Calculated properties

With DFT (r2SCAN), we obtain for Y4Pd3Pt [Pm] a number of 4d electrons per yttrium atom in filled states of 1.9, a centre of gravity of the occupied Y 4d states with respect to the Fermi energy of -2.37 eV, a number of 4d electrons per palladium atom in filled states of 9.3, a centre of gravity of the occupied Pd 4d states with respect to the Fermi energy of -3.40 eV, a number of 5d electrons per platinum atom in filled states of 9.0 and a centre of gravity of the occupied Pt 5d states with respect to the Fermi energy of -3.55 eV.
With DFT (r2SCAN), we obtain for V5Mn4Ga [P4/mmm] a number of 4p electrons per gallium atom in filled states of 2.6 and a centre of gravity of the occupied Ga 4p states with respect to the Fermi energy of -3.31 eV.